DFT results

With MS2, we obtain for a (100) film of TiSe (about 10 Å thick, with S for the outermost Se) an average DOS within approximately ±0.2 eV of the Fermi level of 0.771 states/eV per atom.
Calculations on the (100) surface of Si3CGe2 [I-4m2] (9.1 Å film) with GGA-PBE yield an average DOS within approximately ±0.2 eV of the Fermi level of 0.257 states/eV per atom.
Calculations on Al2Ge2S5 [P-3m1, trigonal] with DFT-LDA (remark: doubtful) yield an average DOS within approximately ±0.2 eV of the Fermi level of 0.041 states/eV per atom.
Calculations on the AgLi2Sn(1 1 0) surface [F-43m, cubic] (4.7 Å film) with GGA-PBE yield an average DOS within approximately ±0.2 eV of the Fermi level of 0.415 states/eV per atom.
Calculations on the Al3NiRu2(1 0 0) surface [Cmmm, orthorhombic] (6.2 Å film) with GGA-PBEsol yield an average DOS within approximately ±0.2 eV of the Fermi level of 0.762 states/eV per atom.
Calculations on the Ir4Pd(1 0 0) surface [C2/m, monoclinic] (11.9 Å film) with GGA-PBE yield an average DOS within approximately ±0.2 eV of the Fermi level of 1.193 states/eV per atom.
Calculations on the C2VZr(11-20) surface [R-3m, rhombohedral] (6.2 Å film) with r²SCAN yield an average DOS within approximately ±0.2 eV of the Fermi level of 0.395 states/eV per atom.
With GGA-PBE, we obtain for the GeSiZr(0 1 0) surface [Fdd2, orthorhombic] (6.8 Å film) an average DOS within approximately ±0.2 eV of the Fermi level of 0.685 states/eV per atom.
With GGA-PBEsol, we obtain for YTaSi2 [Pmc21] an average DOS within approximately ±0.2 eV of the Fermi level of 0.268 states/eV per atom.
With DFT-LDA, we obtain for the Al3CuNi(11-20) surface [P3m1, trigonal] (8.1 Å film) an average DOS within approximately ±0.2 eV of the Fermi level of 0.326 states/eV per atom.
Calculations on a (001) film of CTi (about 9 Å thick, with Zr for the outermost Ti) with GGA-PBE yield an average DOS within approximately ±0.2 eV of the Fermi level of 0.211 states/eV per atom.
Calculations on the HfScSi(11-20) surface [P63/mmc, hexagonal] (9.3 Å film) with RPBE yield an average DOS within approximately ±0.2 eV of the Fermi level of 1.147 states/eV per atom.
With rev-vdW-DF2, we obtain for a sheet of 1T-Se2Ti (1 layer) an average DOS within approximately ±0.2 eV of the Fermi level of 0.309 states/eV per atom.
With r²SCAN+rVV10, we obtain for the NbRu5Ti4(1 0 1) surface [P4/m, tetragonal] (5.6 Å film) an average DOS within approximately ±0.2 eV of the Fermi level of 0.792 states/eV per atom.
With GGA-PBEsol, we obtain for the (110) surface of TiCo2Al2 [I4mm] (6.0 Å film) an average DOS within approximately ±0.2 eV of the Fermi level of 0.972 states/eV per atom.
Calculations on a (001) film of CeTe (about 12 Å thick, with N for the outermost Te) with GGA-PBEsol yield an average DOS within approximately ±0.2 eV of the Fermi level of 3.403 states/eV per atom, a DOS spin polarization near E_F of 72.92 % and a maximum local spin moment of 1.303 μB.
Calculations on the (101) surface of L10 AuAg [P4/mmm] (9.6 Å film) with GGA-PBE yield an average DOS within approximately ±0.2 eV of the Fermi level of 0.303 states/eV per atom.
With GGA-PBEsol, we obtain for the (11-20) surface of HfVN2 [P-6m2] (4.4 Å film) an average DOS within approximately ±0.2 eV of the Fermi level of 0.807 states/eV per atom.
With vdW-DF2, we obtain for the (110) surface of K [Im-3m] (7.4 Å film) an average DOS within approximately ±0.2 eV of the Fermi level of 0.673 states/eV per atom.
Calculations on the α-Co(10-10) surface [P63/mmc, hexagonal] (6.4 Å film) with GGA-PBEsol yield an average DOS within approximately ±0.2 eV of the Fermi level of 0.920 states/eV per atom, a DOS spin polarization near E_F of -69.43 % and a maximum local spin moment of 1.818 μB.
Calculations on ZrSi2-type HfSi2 with r²SCAN yield an average DOS within approximately ±0.2 eV of the Fermi level of 0.203 states/eV per atom.
Calculations on the B8CrMn(1 0 0) surface [C2/m, monoclinic] (10.8 Å film) with GGA-PBE yield an average DOS within approximately ±0.2 eV of the Fermi level of 0.202 states/eV per atom.
With r²SCAN+rVV10, we obtain for the GaV3(0 1 0) surface [Cmmm, orthorhombic] (4.2 Å film) an average DOS within approximately ±0.2 eV of the Fermi level of 0.982 states/eV per atom.
Calculations on the (101) surface of TiV4Si3 [I4/mcm] (10.6 Å film) with r²SCAN yield an average DOS within approximately ±0.2 eV of the Fermi level of 0.751 states/eV per atom.
With WC, we obtain for the Mn(1 1 0) surface [Fm-3m, cubic] (5.0 Å film) (remark: doubtful) an average DOS within approximately ±0.2 eV of the Fermi level of 2.037 states/eV per atom.
With GGA-PBEsol, we obtain for the IrTe2(0 1 0) surface [C2/m, monoclinic] (4.0 Å film) an average DOS within approximately ±0.2 eV of the Fermi level of 0.632 states/eV per atom.
Calculations on the (100) surface of C54 TiGe2 [Fddd] (6.2 Å film) with DFT-LDA yield an average DOS within approximately ±0.2 eV of the Fermi level of 0.892 states/eV per atom.
Calculations on CaF2-type CoSi2 with r²SCAN yield an average DOS within approximately ±0.2 eV of the Fermi level of 0.322 states/eV per atom and an avg. Fermi velocity v_F of 7.852 10⁵ m/s.
With rev-vdW-DF2, we obtain for a (110) film of CoFe (about 8 Å thick) an average DOS within approximately ±0.2 eV of the Fermi level of 0.734 states/eV per atom, a DOS spin polarization near E_F of -58.70 % and a maximum local spin moment of 2.848 μB.
With GGA-PBEsol, we obtain for the pyrite-type PdSb2(0 0 1) surface (6.5 Å film) (remark: doubtful) an average DOS within approximately ±0.2 eV of the Fermi level of 0.282 states/eV per atom.
Calculations on a (100) film of Ge2Si2TaW (about 8 Å thick (on the ordered crystal's own axes), with C for the outermost Ge) with RPBE (remark: doubtful) yield an average DOS within approximately ±0.2 eV of the Fermi level of 0.522 states/eV per atom.
Calculations on a sheet of Te2Zr [P-3m1, trigonal] (4 layers) with WC yield an average DOS within approximately ±0.2 eV of the Fermi level of 0.334 states/eV per atom.